Computed values

Crystal & Symmetry & System & Functional & Mean atomic volume [Å3/atom] \\
\hline
Ti-Pt compound Ti2Pt3 & Cmcm & +2.4% strain applied along the [001] axis & PET-MAD-S 1.6 (machine-learned potential) & 15.9 \\